{"formula": "titanium segregated at the Ru(0001)∥N-terminated wz-AlN(000-1) coincidence interface", "case": "areal solute density 1/0.76 nm⁻², commensurate 4:3 surface cells, θ = 30°, ε(AlN) = 0.5%, 0.5%", "xc": "DFT-PBEsol", "remark": "not checked against measurements; an idealized interface, with no sites tried inside the AlN", "segregation energy from a substitutional site in bulk Ru (negative if bound) (most stable site) [eV]": -1.81}
{"formula": "Zr in hcp Ru at the symmetric tilt grain boundary with boundary plane (10-11) and rotation axis [1-210]", "case": "solute at the most compressed Ru site of the GB, 1 atom per 0.66 nm²", "xc": "DFT (r2SCAN)", "remark": "this method missed its lab check", "segregation energy from a substitutional site in bulk Ru (negative if bound) [eV]": 0.31}
{"formula": "Ta-segregated Ru(0001)/TiN(001) coincidence interface", "case": "solute occupying the most compressed Ru site, one per 1.01 nm², surface cells matched 16:11, rotated by 4.3°, TiN strained 3.1% and -0.2%", "xc": "DFT (r2SCAN)", "remark": "not checked against measurements; an idealized interface, with no sites tried inside the TiN", "segregation energy from a substitutional site in bulk Ru (negative if bound) [eV]": -0.09}
{"formula": "Si at the coincidence interface of Ru(0001) with bcc Ta(110)", "case": "one solute atom per 0.76 nm², matched at 6:5 surface cells, rotated by 19.5°, Ta strained by 0.2% and -1.8%", "xc": "RPBE", "remark": "not checked against measurements; an idealized interface, with no sites tried inside the Ta", "segregation energy from a substitutional site in bulk Ru (negative if bound) (most stable site) [eV]": -0.44}
{"formula": "interfacial P in the Ru(0001)/β-Si3N4(0001) coincidence-lattice supercell", "case": "solute occupying the most compressed Ru site, one per 1.58 nm², surface cells matched 25:3, rotated by 30°, Si3N4 strained 2.6% and 2.6%", "xc": "DFT (r2SCAN)", "remark": "not checked against measurements; an idealized interface, with no sites tried inside the Si3N4", "segregation energy from a substitutional site in bulk Ru (negative if bound) [eV]": -0.44}